Simulation summary

r²SCAN+rVV10 run on H2O at the β-Si3N4(0001) surface, 6.0 Si–H bonds and 6.0 NH per nm², molecular adsorbate, areal density 0.67 nm⁻² (remark: not checked against measurements) finished: Ead (negative values indicate attraction to the surface) = -0.40 eV
RPA@PBEsol//r²SCAN+rVV10 run on DMAC (AlMe2Cl) on bare Cu(111), molecular adsorbate, areal density 1.14 nm⁻² (remark: not checked against measurements; counts from the monomer, though the vapour can be largely dimers) finished: Ead (negative values indicate attraction to the surface) = -0.76 eV
rev-vdW-DF2//r²SCAN+rVV10 run on AlMe3 adsorbed on α-cristobalite SiO2(101) with 4.9 F per nm², molecular adsorbate, areal density 0.61 nm⁻² (remark: not checked against measurements; counts from the monomer, though the vapour can be largely dimers) finished: Ead (negative values indicate attraction to the surface) = -0.41 eV
HSE06-D3//r²SCAN+rVV10 run on Sb(SiMe3)3 adsorbed on hydroxylated α-Al2O3(0001), with 15.3 bridging OH per nm², coverage 0.73 per nm², intact (remark: not checked against measurements) finished: Ead (negative values indicate attraction to the surface) = -1.34 eV